When Ba2Cu2PAs in Amm2 is calculated with GGA-PBEsol, the density of electronic states g(E) within roughly 0.4 eV on either side of the Fermi level is 0.226 states/eV per atom.
We ran r²SCAN on a neutral missing phosphorus atom (VP) (site 1 of 3) in Ga7P3AsSb3 in P1 (pure-element reservoirs, 42-atom supercell) and found that its formation enthalpy is 3.40 eV.
When titanium at the hafnium position (TiHf) (site 1 of 3) in Hf5C4N in C2/m (1 in every 15 substituted) is calculated with r²SCAN+D3(BJ), the substitution energy E_sub is 0.59 eV.
We ran HSE on a (10-10)-oriented NaGeSb surface in P6_3mc (3.5 Å thick layer) and found that its conduction band minimum below the vacuum level is 3.90 eV.
When a (110)-oriented MgAgSn surface in I4/mmm (4.5 Å thick layer) is calculated with r²SCAN+SOC (remark: doubtful), the WF is 3.99 eV.
We ran PBEsol+DMFT on a (010)-oriented V2Se3 surface in Cm (10.3 Å thick layer) and found that its largest long-lived d-shell local moment in the paramagnetic state is 1.365 μB, its instantaneous d-shell moment (maximum over sites) is 2.222 μB and its mass enhancement factor is 2.203.
We ran MACE-MPA-0 (machine-learned potential) on GeCr2VSe6 in R3 and found that its shear modulus (VRH average) is 26.87 GPa, its E_VRH is 69.59 GPa, its C11 is 95.71 GPa, its C12 is 39.54 GPa, its C13 is 41.24 GPa and its C33 is 76.11 GPa.
We ran PBEsol+D3(BJ) on a (010)-oriented Hg3Zn2Se2Te3 surface in Cm (6.5 Å thick layer) and found that its IP is 5.22 eV.
When GaAl3P2Sb2 in Cm is calculated with AM05 (remark: doubtful: it includes the strain energy of another functional's geometry), the enthalpy of formation is -0.25 eV atom⁻¹.
We ran r²SCAN on the (100) surface of SrBe2PAs in I4mm (5.6 Å film) (remark: doubtful: the cells may differ in a second way, such as a distortion that only some of them made, so their differences needn't come from the stated change) and found that its surface formation energy is 1.10 J/m2.
When magnesium at the sodium position (MgNa) in sodium carbide in Immm (1 in every 16 substituted) is calculated with WC (remark: doubtful: it includes the strain energy of another functional's geometry), the substitution energy E_sub is 0.89 eV.
When K2Cd3SnP4 in Cm is calculated with r²SCAN, the mean atomic volume is 26.1 Å3/atom.